First-principles data

| compound | space group | system | theory | result |
|---|---|---|---|---|
| CsBiMo2O8 | No. 13 | temperature: 600, bands: hse06, carriers: electrons, doping: 19 | phonons at Γ and the response to a field (r2SCAN) | polar phonon effective energy ħω_eff 27 meV |
| SrSn3Te4 | No. 166 | temperature: 600, bands: hse06, carriers: holes, doping: 19 | phonons at Γ and the response to a field (r2SCAN+rVV10) | polar phonon effective energy ħω_eff 16 meV |
| BaCdSe2 | No. 62 | - | phonons at Γ and the response to a field (r2SCAN+rVV10) | polar phonon effective energy ħω_eff 14 meV |
| CaCu2O4 | No. 88 | temperature: 300, carriers: holes, doping: 19 | r2SCAN+U | polar phonon effective energy ħω_eff 46 meV; longitudinal elastic constant supplied to AMSET 209 GPa |
| InSb3Te6 | No. 11 | - | phonons at Γ and the response to a field (r2SCAN+rVV10) | polar phonon effective energy ħω_eff 12 meV |
| β-As2Te3 | R-3m | - | phonons at Γ and the response to a field (r2SCAN+D4) | polar phonon effective energy ħω_eff 19 meV |
| Bi3AsTe6 | No. 160 | - | phonons at Γ and the response to a field (r2SCAN+rVV10) | polar phonon effective energy ħω_eff 15 meV |
| As2S3 | Pnma | - | phonons at Γ and the response to a field (r2SCAN+rVV10) | polar phonon effective energy ħω_eff 24 meV |
| ZnBeSe2 | I-42d | temperature: 300, carriers: holes, doping: 19 | r²SCAN | polar phonon effective energy ħω_eff 37 meV; longitudinal elastic constant supplied to AMSET 127 GPa |
| Sb4Te3S3 | No. 160 | - | phonons at Γ and the response to a field (r2SCAN+D4) | polar phonon effective energy ħω_eff 21 meV |
| Tl2Cu2SnS4 | No. 72 | - | phonons at Γ and the response to a field (r2SCAN) | polar phonon effective energy ħω_eff 11 meV |
| Bi2OSe2 | No. 129 | temperature: 600, carriers: holes, doping: 19 | phonons at Γ and the response to a field (r2SCAN+rVV10) | polar phonon effective energy ħω_eff 21 meV |